Calculated properties

formula & symmetry & system & theory & remark & result \\
\hline
SiI3N(CH3)2* → N(CH3)2* + SiI3* on the Si-terminated HfSi(210) surface (b < c < a) & - & - & RPBE//rev-vdW-DF2 & an adsorbate has partly split; it probably has a faster way to split; only an estimate, as no saddle converged & forward activation barrier from the adsorbed reactant 0.52 eV \\
diffusion of molybdenum atoms through the body-centred cubic tungsten lattice & - & - & PBEsol & the same calculation in r2SCAN missed its lab check & excess energy of Mo on a substitutional site over the most favorable Mo configuration there 0.00 eV; relative stability of the Mo_W–V_W pair (energy above the most stable Mo state there) 3.36 eV \\
Si & Fd-3m & Mn interstitial at the perfect 60° dislocation, Burgers vector 1/2⟨110⟩, line along ⟨110⟩, glide plane (111), core structure: glide set, with a 5/7 ring and its core atoms paired along the line, one defect per 15.4 Å of line & r2SCAN & this method missed its lab check; the clean dislocation would itself be charged & defect–dislocation binding energy for q = +1, positive for attraction 0.59 eV \\
surface reaction Ta(NH3)F5(ads) → Ta(NH2)(HF)F4(ads) on N-terminated ε-TaN(10-11) & - & - & rev-vdW-DF2 & this method puts whole depositions too far uphill & ΔE of reaction with adsorbates at infinite separation 0.95 eV \\
amorphous oxide of In and Zn in the atomic ratio 1:3 & - & O atom (bonded to 2 In and 2 Zn; 2.91 Å from the defect) at interstitial H (charge -1; as a hydroxyl; nearest metals Zn at 2.5 Å, In at 2.5 Å, Zn at 2.6 Å, In at 2.7 Å and Zn at 2.7 Å) & HSE06 on r2SCAN geometries & such values missed their lab check; a learned potential made the glass; it may ionize in a larger cell; metals trap two of the electrons, and in HSE06 such forms are almost never as stable as charge +1 & ¹⁷O quadrupolar coupling constant C_Q -2.51 MHz \\
amorphous oxide of In and Zn in the atomic ratio 1:5 & - & Zn atom (bonded to 4 O; 2.77 Å from the defect) at an O vacancy holding two H (charge +2; as one H on metal and a hydroxyl; the missing O was bonded to 4 Zn; nearest metals Zn at 1.9 Å, Zn at 2.0 Å, Zn at 2.2 Å, Zn at 2.4 Å and Zn at 2.7 Å) & HSE06 on r2SCAN geometries & such values missed their lab check; a learned potential made the glass & ⁶⁷Zn NQCC (C_Q) 21.3 MHz \\
bare anatase TiO2(101) & - & C atom (bonded to O and 2 C) of intact adsorbed hexafluoroacetylacetone (enol), coverage 0.86 per nm² & HSE06 ΔSCF on r2SCAN+rVV10 geometries & not checked against measurements; at best metastable, as a reacted form is lower & change in carbon 1s binding energy from that of carbon bonded to O and 2 C in gaseous hexafluoroacetylacetone at heavy-atom distances of 1.23, 1.43 and 1.54 Å -2.61 eV \\
amorphous Ga-Zn oxide (Ga:Zn = 2:1) & - & O atom (bonded to 3 Ga; 3.89 Å from the defect) at an O vacancy holding one H (charge +1; as H on metal; the missing O was bonded to 2 Ga and 1 Zn; nearest metals Ga at 1.7 Å, Zn at 1.8 Å, Ga at 3.0 Å, Zn at 3.3 Å and Ga at 3.5 Å) & LAK on r2SCAN geometries & such values missed their lab check; a learned potential made the glass & ¹⁷O quadrupolar coupling constant C_Q 4.68 MHz \\